We ran r²SCAN on InGa2BO6 (Pnma) and found that its crystal density is 6.02 g cm⁻³, its energy relative to the most stable decomposition products is 58 meV atom⁻¹ and its crystal binding energy relative to isolated atoms is 5.26 eV/atom.
When B4 Fe1 Mg1 (#65) is calculated with r²SCAN, the computed band gap is 0.00 eV.
We ran r2SCAN, for the best-conducting or the mean polarisation on F2 I4 Mo1 (#139) and found that its lowest plasmon energy ħω_p (highest-conductivity or averaged polarization) is 4.90 eV.
When antiperovskite La$_{3}$InO (#221) is calculated with PET-OMat, Reuss's bound at 300 K, on a structure that the potential relaxed and DFT didn't, the bulk modulus in the Reuss approximation at 300 K computed with a machine-learned force field is 62.5 GPa.
When Au1 K1 S2 (#127) is calculated with r2SCAN+rVV10, the average volume per atom is 24.0 Å3/atom.
We ran HSE on Mg2CdAs2 (P-3m1) and found that its E$_{form}$ is -0.48 eV/atom.
When Al3 B1 C3 (#185) is calculated with r²SCAN, the crystal density is 2.66 g cm⁻³ and the energy relative to the most stable decomposition products is -31 meV atom⁻¹. Experiment gives Al3 B1 C3 (phase not stated) a density of 2.58 g/cm³ (ceramic).
When Ca3 O4 Pd1 (#12) (temperature: 300) is calculated with Boltzmann equation in PET-MAD, on a structure that the potential relaxed and DFT didn't, the relative weight of the Wigner coherence term in κ$_{lat}$ at 300 K (BTE with an ML interatomic potential) is 3 %, the relative weight of the four-phonon channel in the scattering of phonons that carry heat, from MLIP-based Boltzmann transport at 300 K is 9 % and the Λ at κ$_{cum}$/κ$_{L}$ = 0.5 (MLP-based phonon BTE, 300 K) is 19.9 nm.